Crystal; Symmetry; Case; Functional; γ_surf [J/m^2]
Ba2RuO2Se2; C2/m; (111) surface, ending in O over Se; r²SCAN; 0.49
Ru3Al2B2; Cmmm; (010) surface, ending in B over Ru; r²SCAN; 2.08
CaBi2O5; Cmcm; (001) surface, ending in half a plane of CaO over O; r²SCAN; 0.39
TmPO4; I41/amd; (101) surface, ending in Tm over 2 O; r²SCAN; 1.37
Bi2Mg4O9; P-3c1; (01-11) surface, ending in O over Mg and O; r²SCAN; 1.55
ScCrO3 (scandium chromite); Pnma, No. 62; (001) surface, top layer 2 O, then O; r²SCAN+U; 1.94
copper silicide CuSi64; R-3m, No. 166; (01-12) surface, top layer 16 Si, then 16 Si and Cu; r²SCAN; 1.62
SrTiVO5; C2/c; (100) surface, ending in O over O and SrTiVO; r²SCAN; 0.45